According to rev-vdW-DF2, the reaction CH3C(CH2)C(CH3)CH3* → dmbd* + H* on Ru(10-11) (dmbd: 2,3-dimethylbutadiene) (remark: not checked against measurements) has a ΔEr (each adsorbed species calculated separately) of -0.69 eV.
According to binary-encounter-Bethe (BEB) theory on Hartree-Fock orbitals with an ωB97M-V threshold, gaseous Zn(vinyl)2 (name: divinylzinc) (remark: not checked against measurements) has a total EI cross section (70 eV) of 12.6 Å², a total EI cross section (100 eV) of 12.3 Å², a total EI cross section (200 eV) of 9.99 Å², a total EI cross section (500 eV) of 6.13 Å² and a total EI cross section (1000 eV) of 3.83 Å².
According to PBEsol ΔSCF on HSE06 geometries, a Si atom (bonded to 4 O at 1.60 to 1.62 Å; 4.6 Å into the amorphous SiO2 from the interface) in a stack of structural model 2 of SiO2 on (110)-oriented Si (remark: atoms' shifts narrowly missed their lab check; one small model of the interface; the frozen core made Si's shifts 12% too large in test molecules; includes this model's interface dipole) has a Si 2p XPS peak shift towards higher binding energy from the average position inside the elemental silicon of 3.72 eV, a Si 2p BE shift due to initial-state effects, relative to the average BE inside the Si of 1.40 eV and a Si 2p final-state shift vs. the mean BE inside the Si layer of 2.32 eV.
At the transition-state theory on optB88-vdW//r2SCAN+rVV10 level, bis(ethylcyclopentadienyl)ruthenium adsorbed on a full inhibitor layer of bis(dimethylamino)dimethylsilane (bound by SiMe2(NMe2)2 + 2 H* → SiC4H13N* + C2H7N; 2.0 per nm²) on amorphous WO3 with 4.1 OH per nm² (a model of tungsten's native oxide) (1.46 nm² cell) (remark: not checked against measurements; one patch of a glass that a learned potential made; with estimated vibrations) shows an Arrhenius Ea for molecular desorption at 250 °C of 0.93 eV, a base-10 logarithm of the rate constant for desorption of the intact molecule in s⁻¹ at 150 °C of 7.1, a base-10 logarithm of the rate constant for desorption of the intact molecule in s⁻¹ at 250 °C of 9.3 and a base-10 logarithm of the rate constant for desorption of the intact molecule in s⁻¹ at 350 °C of 10.7.
At the r2SCAN+rVV10 level, Al0.75Sc0.25N (wurtzite), Ga content 8.33% of cation sites (σ = 0, single SQS configuration, Al32Sc12Ga4N48) shows an average QTAIM atomic charge of Al of 2.50 e, an average QTAIM atomic charge of Ga of 1.64 e, an average QTAIM atomic charge of Sc of 1.89 e and an average QTAIM atomic charge of N of -2.27 e.
At the RPBE//r2SCAN+rVV10 level, the reaction GeCl2(g) + Cl* → GeCl3* (insertion in a surface bond) at a surface Si atom on chlorine-terminated Si(001)-2×1 surface (slab area 2.36 nm² per cell) (remark: not checked against measurements) shows a barrier height ΔE‡ referenced to the adsorbed reactant state of 1.43 eV, an ETS relative to the separated reactants of 1.58 eV, an activation energy of the backward reaction of 0.54 eV and an overall energy barrier (largest rise from any state to a subsequent one) of 1.58 eV.
According to PBEsol + Landauer transport, the fcc Cu(111) / 4 atomic planes of bcc Ta(110) / hcp Ru(0001) junction (bottom-up layer order, 25:18:22 surface meshes in the common cell, largest strain 1.4%, in-plane misorientation of close-packed rows 10° between layers 1 and 2 and 5° between layers 2 and 3) (remark: the same calculation in r2SCAN missed its lab check on sharp joins of pure metals; an idealized interface) has an areal resistance of 1.72 fΩ m², an average reflection probability R for electrons incident from the lower Cu side of 63.6 %, an average reflection probability R for electrons incident from the upper Ru side of 76.0 % and a Landauer conductance per unit cross-sectional area of 0.4050 ×10¹⁵ S/m².
At the r2SCAN + T-matrix and Boltzmann transport level, Sb substituting for Al (SbAl) in w-aluminum nitride (charge state 0, defect concentration 1×10²⁰ cm⁻³, T = 300 K, within the RTA) (remark: this method missed its lab check) shows a frequency below which phonons carry 50% of the heat of 6.6 THz and a phonon MFP Λ at κ_cum/κL = 50% of 48 nm.